When Os on Si's site in α-quartz SiO2 (P3221) (net spin 3 μB at charge -1 and 2 μB at charge -2, in a metastable form at charge -2) is calculated with DD-r²SCAN (remark: such values missed their lab check), the PL FWHM (0 K, hole capture, initial charge -2) is 0.63 eV.
We ran PBE0-D3(BJ)//ωB97X-D3(BJ) on the gas-phase ion-pair formation e⁻ + SnF → Sn⁺ + F⁻ + e⁻ (remark: not checked against measurements) and found that its thermochemical threshold Eth(0 K) is 8.75 eV.
When the gas-phase reaction CH2CHI → C2H2 + HI is calculated with optB88-vdW//PBE0-D3(BJ) (remark: the same calculation in ωB97M-V missed its lab check on main-group barriers), the enthalpy barrier at 298 K for one step is 232.1 kJ mol⁻¹.
When a slab model of the orthorhombic Pbcn ZrO2 (111) surface (free-standing, 5 cation layers) (indexed on a 5.0 × 5.6 × 5.2 Å cell, with 2 H2O taken up on each face per 48 Å² cell) is calculated with r²SCAN+rVV10 (remark: not checked against measurements; the Pbcn crystal isn't quite a minimum; it may have no barrier to the lower form; sensitive to the arrangement of H; only metastable; the k-mesh can miss a band edge), the ionisation energy (mean of both faces) is 7.53 eV, the EA (average of both surfaces) is 2.64 eV and the calculated E_gap (counting any surface states) is 4.89 eV.
We ran harmonic transition-state theory on r²SCAN+rVV10//rev-vdW-DF2 on the surface reaction CCHCHCCC_ads → CCHCHCC_ads + C_ads over Ru(10-11) (remark: the same calculation in rev-vdW-DF2 missed its lab check on barriers) and found that its log10 kf(200 °C) in s⁻¹ is 1.0, its log10 kf(300 °C) in s⁻¹ is 3.1, its log10 kf(400 °C) in s⁻¹ is 4.6 and its log₁₀(k_−1/s⁻¹), reverse step, per site with θ = 1 for each reacting adsorbate, T = 300 °C is -0.4.
When the gas-phase dissociative ionization e⁻ + GaH2(OtBu) → GaH(OtBu) + H⁺ + 2 e⁻ is calculated with B2GP-PLYP-D3(BJ)//ωB97X-D3(BJ) (remark: not checked against measurements), the thermochemical threshold Eth(0 K) is 16.84 eV.
When F on O's site next to a vacancy of Hf in HfO2 (Pca21) (in its lowest form at each charge) is calculated with DFT (r2SCAN) (remark: not checked against measurements), the defect relaxation volume in charge state -1 at EF = E_VBM is 4.5 Å³, the V_rel (q = -1, EF = CBM) is 2.7 Å³, the strain derivative of the defect formation energy, dE_f/dε, for biaxial tension in the (001) plane, q = -1, EF at the VBM is 13 meV/% and the slope of defect formation energy vs. tensile strain, uniaxial stress along [100], charge -1, Fermi level at the valence band edge is 69 meV/%.
When a Zn atom (bonded to 4 O; 2.96 Å from the defect) at an O vacancy holding one H (charge +1; as H on metal; the missing O was bonded to 2 Ga and 2 Zn; nearest metals Zn at 1.8 Å, Zn at 2.0 Å, Ga at 2.5 Å, Zn at 3.0 Å and Ga at 3.0 Å) in amorphous Ga-Zn oxide (Ga:Zn = 1:1) is calculated with HSE06 on r²SCAN geometries (remark: such values missed their lab check; a learned potential made the glass), the zinc-67 quadrupolar coupling C_Q is -23.2 MHz.
When Pca2₁ Hf0.5Zr0.5O2 with Ge on 3.12% and Ti on 3.12% of the cation sites (stress-free, one quasi-random Hf15Zr15GeTiO64 cell) is calculated with r²SCAN+rVV10, the mean Z* of Ge is 4.42 e, the mean Z* of Hf is 5.25 e, the mean Z* of Zr is 5.33 e, the mean Z* of Ti is 5.30 e and the mean Z* of O is -2.63 e.
When the gas-phase ion-pair formation e⁻ + C6H5Br → C6H4Br⁺ (SMILES Brc1[c]cccc1) + H⁻ + e⁻ (parent molecule: bromobenzene) is calculated with r²SCAN-D4//ωB97X-D3(BJ) (remark: not checked against measurements), the thermochemical threshold Eth(0 K) is 12.53 eV.
We ran DD-r²SCAN on a N_{O} center in cubic Sc2O3 (in its lowest form at each charge) (remark: not checked against measurements) and found that its defect relaxation volume in charge state -1 at EF = E_VBM is 3.2 Å³, its V_rel (q = -1, EF = CBM) is 1.9 Å³, its min. slope of formation energy vs. (001) biaxial tensile strain across orientational variants of the defect, q = -1, EF = VBM is -48 meV/%, its biaxial strain coefficient of the defect formation energy ((001) plane, tensile positive), highest value over all orientations, charge state -1, Fermi energy at the valence-band edge is -38 meV/%, its dE_f/dε for uniaxial stress ∥ [110] (ε > 0 in tension, q = -1, EF = E_VBM, min. over orientations) is -26 meV/% and its maximum strain derivative of the defect formation energy over orientations, uniaxial tension along [110], charge state -1, Fermi level at the VBM is -8 meV/%.
When intermetallic Al8Mo3 (C2/m, monoclinic) (0.2 at.% excess Al, cell with β = 101°) is calculated with PBEsol + transition-state theory with r²SCAN vibrations (remark: the same calculation in r2SCAN missed its lab check on diffusion in compounds; a lower path may exist), the Arrhenius activation energy of the c-axis mass-transport diffusion coefficient of complete formula units (not a tracer coefficient) at 300 °C is 4.53 eV, the lg(D∥c/(cm²/s)) for net, non-tracer transport of complete formula units, T = 100 °C is -61.4, the lg(D∥c/(cm²/s)) for net, non-tracer transport of complete formula units, T = 300 °C is -40.0 and the lg(D∥c/(cm²/s)) for net, non-tracer transport of complete formula units, T = 400 °C is -34.1.
When the gas-phase dissociative ionization e⁻ + ReO(OMe) → ReO⁺ + OCH3 + 2 e⁻ is calculated with B2GP-PLYP-D3(BJ)//ωB97X-D3(BJ) (remark: not checked against measurements; a ground state's spin is unsure), the thermochemical threshold Eth(0 K) is 13.54 eV.
We ran ωB97M-V//ωB97X-D3(BJ) on gaseous Ge(CH2SiMe3)Cl3 (name: trichloro(trimethylsilylmethyl)germane) and found that its Cl 3p character of the excess-electron orbital in the relaxed anion is 41 %, its Ge 4s character of the excess-electron orbital in the relaxed anion is 26 %, its Ge 4p character of the excess-electron orbital in the relaxed anion is 22 %, its C 2p character of the excess-electron orbital in the relaxed anion is 5 % and its root-mean-square orbital radius r_rms of the excess electron (relaxed anion) is 2.2 angstrom.
When atomic O adsorbed on bare tetragonal W2N(001), of the β-Mo2N type (coverage 0.68 per nm²) is calculated with r²SCAN+rVV10 (remark: the surface is metastable, as it has a lower form), the Bader charge on the adsorbate (net, positive for electron loss) is -0.91 e, the work function shift upon adsorption is 0.25 eV and the absolute Hirshfeld spin moment of the adsorbate is 0.00 Bohr magnetons.
We ran RPBE on the Σ9 (114)[1-10] symmetric tilt grain boundary in bcc Mo (remark: not checked against measurements) and found that its work of separation per unit area is 3.98 J/m².
When an O atom (neighbours Ga at 2.03 Å (which has 5 O), In at 2.04 Å (4 O), In at 2.22 Å (6 O); 2.34 Å from the defect) at an O vacancy (charge +2; the missing O was bonded to 2 In and 1 Ga; nearest metals In at 2.3 Å, In at 2.5 Å, Ga at 3.0 Å, In at 3.2 Å and Ga at 3.4 Å) in InGaZnO4 in the amorphous phase is calculated with DFT (r2SCAN) (remark: such values missed their lab check; a learned potential made the glass), the oxygen-17 quadrupolar coupling C_Q is 4.59 MHz and the electric-field-gradient (EFG) asymmetry η is 0.71.
When a surface Al atom (bonded to 3 O, and to F of the adsorbate; 0.3 Å above the adsorbate-free surface's top heavy atom) beside intact adsorbed MoF6 on pristine α-Al2O3(0001) (coverage 0.73 per nm²) is calculated with HSE06 ΔSCF on r²SCAN+rVV10 geometries (remark: its lab check passed, but had no case like this; partly dissociated, with a bond stretched by over 18%; its calibration, in a metal, may not carry over; at best metastable, as a reacted form is lower; a bond of the surface opens), the EB(Al 2p3/2) (adsorbate-free surface E_vac = 0, calibrated to one experimental line) is 78.62 eV.
When gaseous Mo(Me-amd)2 (name: bis(N,N'-dimethylacetamidinato)molybdenum) is calculated with PBE0-D3(BJ)//ωB97X-D3(BJ) (remark: not checked against measurements; the ion is at best metastable), the adiabatic EA (anion rearranges during geometry optimization) is -0.69 eV and the vertical photodetachment energy of the anion in its rearranged form is 1.16 eV.
When A15 Zr3Au (Pm-3n, cubic) (r2SCAN structure) is calculated with LAK + Boltzmann transport with a constant relaxation time (remark: the same calculation in r2SCAN missed its lab check on Hall coefficients for a constant mean free path; the mean Hall coefficient's sign depends on the scattering that is assumed), the ordinary RH at 295 K (low-field limit, negative if electron-like) is -1.69 ×10⁻¹⁰ m³/C.
We ran r²SCAN-D4//PBE0-D3(BJ) on the gas-phase reaction Ti(GeH3)Cl3 → TiCl3 + GeH3 (remark: not checked against measurements) and found that its BDE_298 is 170.1 kJ mol⁻¹.
We ran r²SCAN+rVV10 on Li/Nb co-substituted wurtzite GaN with cation-site fractions of 4.17% Li and 4.17% Nb (stress-free, one quasi-random Ga44Li2Nb2N48 cell) and found that its average Born effective charge of N perpendicular to the c axis is -2.65 e and its mean Z*33 of N (3 ∥ c) is -2.80 e.
We ran DFT (PBEsol) on an O vacancy in a stack of monoclinic HfO2(010) between W(110) electrodes with 5.6 more O per nm² (1.8 Å from the electrode's outer plane at interface 1, at a site bonded to 2 Hf + 2 W, 9.4×10¹³ per cm²) (remark: one site in one model; includes a wider rearrangement of the stack; not checked against measurements) and found that its formation energy with EF at the electrode Fermi level, relative to O2 molecules is 4.57 eV, its gettering energy of this site's O into interior interstitial sites of the electrode (negative = favorable) is 4.48 eV and its energy to move O from this site to the nearer interface (negative if favorable) is 0.57 eV.
We ran harmonic transition-state theory on rev-vdW-DF2 on the dissociation step Al(N(CH3)2)3F(ad) → Al(N(CH3)2)3(ad) + F(ad) on the Al-terminated γ-TiAl(110) slab (remark: this method missed its lab check on barriers) and found that its log10 kf(200 °C) in s⁻¹ is 7.1, its log10 kf(300 °C) in s⁻¹ is 8.3, its log10 kf(400 °C) in s⁻¹ is 9.1 and its log₁₀(k_−1/s⁻¹), reverse step, per site with θ = 1 for each reacting adsorbate, T = 300 °C is 8.6.